{"compound": "wurtzite GaN", "space_group": "P63mc", "system": "Ga on N's site, charge 0, spin 1, about C3v symmetry, nucleus: N with 4 Ga at 1.91 to 1.96 Å, 3.28 Å from the atom with the most spin, mean of 3 alike", "method": "hybrid DFT (HSE06)", "isotropic ¹⁴N hyperfine coupling a [MHz]": 1.00, "axial ¹⁴N hyperfine coupling b (A∥ = a + 2b) [MHz]": 0.36, "quadrupole coupling eQVzz/h of ¹⁴N [MHz]": -0.92, "field-gradient asymmetry η": 0.67, "net spin on the atom (in its Voronoi cell) [electrons]": 0.013, "net p spin on the atom (in its PAW sphere) [electrons]": 0.008}
{"compound": "β-Si3N4", "space_group": "P63/m", "system": "Y on Si's site, charge -2, spin 1/2, about Cs symmetry, nucleus: N with 2 Si at 1.62 to 1.65 Å and 1 Y at 2.11 Å, 2.11 Å from the atom with the most spin, mean of 2 alike", "method": "r2SCAN on HSE06 geometries", "remark": "this charge is never the stable one; in a test radical the isotropic part was over 25% off the all-electron value", "isotropic ¹⁴N hyperfine coupling a [MHz]": 11.6, "axial ¹⁴N hyperfine coupling b (A∥ = a + 2b) [MHz]": 1.10}
{"compound": "ZnO (zinc oxide)", "system": "N_O–V_Zn, charge -2, spin 1/2, about Cs symmetry, nucleus: N with 3 Zn at 1.90 to 1.91 Å, part of the defect and with the most spin", "method": "PBEsol on HSE06 geometries", "isotropic ¹⁴N hyperfine coupling a [MHz]": 28.0, "axial ¹⁴N hyperfine coupling b (A∥ = a + 2b) [MHz]": 35.6, "quadrupole coupling eQVzz/h of ¹⁴N [MHz]": 4.32, "net spin on the atom (in its Voronoi cell) [electrons]": 0.820}
{"compound": "AlN (aluminum nitride)", "system": "H_i center, charge 0, spin 1/2, about C3v symmetry, nucleus: N with 4 Al at 1.88 to 1.90 Å, 2.33 Å from the atom with the most spin, mean of 3 alike", "method": "PBEsol on HSE06 geometries", "remark": "this charge is never the stable one", "isotropic ¹⁴N hyperfine coupling a [MHz]": 5.16, "axial ¹⁴N hyperfine coupling b (A∥ = a + 2b) [MHz]": 2.84, "quadrupole coupling eQVzz/h of ¹⁴N [MHz]": -0.04, "net spin on the atom (in its Voronoi cell) [electrons]": 0.054}
{"compound": "Si2N2O (disilicon dinitride oxide)", "space_group": "Cmc21", "system": "O_N–H_i, charge -1, spin 1/2, about C1 symmetry, nucleus: N with 3 Si at 1.69 to 1.82 Å, 1.82 Å from the atom with the most spin", "method": "DD-PBE0 on HSE06 geometries", "remark": "this charge is never the stable one", "isotropic ¹⁴N hyperfine coupling a [MHz]": 53.5, "axial ¹⁴N hyperfine coupling b (A∥ = a + 2b) [MHz]": 4.37, "quadrupole coupling eQVzz/h of ¹⁴N [MHz]": -2.14, "net spin on the atom (in its Voronoi cell) [electrons]": 0.109}
{"compound": "c-boron nitride", "system": "N_i center, charge 0, spin 1/2, about D2 symmetry, nucleus: N with 1 N at 1.27 Å and 2 B at 1.44 Å, part of the defect and with the most spin, mean of 2 alike", "method": "r2SCAN on HSE06 geometries", "remark": "in a test radical the isotropic part was over 25% off the all-electron value", "isotropic ¹⁴N hyperfine coupling a [MHz]": 19.3, "axial ¹⁴N hyperfine coupling b (A∥ = a + 2b) [MHz]": 23.3}